| formula | symmetry | functional | modulus of rigidity (G) [GPa] | Young modulus [GPa] |
|---|---|---|---|---|
| iron cobalt boride (FeCoB₂) | I4̄m2, tetragonal | DFT (r2SCAN) | 177.7 | 442 |
| lithium beryllium phosphide (LiBeP) | R3m, rhombohedral | DFT (r2SCAN) | 65 | 153 |
| mercury beryllium telluride (Hg₃Be₄Te₇) | C2, monoclinic | DFT (r2SCAN) | 27 | 68 |
| Mg₃BN | P3̄m1, trigonal | DFT-PBEsol | 53 | 126 |